r2SCAN on HSE06 geometries predicts that Re_Ga in β-Ga2O3 (#12) (charge state +2, S = 1, Ga site with 6 O neighbors at 2.00 Å on average, approximate C1 symmetry) has a net spin on all the Ga atoms of 0.07 electrons, a net spin on all the O atoms of 0.46 electrons and a net spin on all the Re atoms of 1.47 electrons.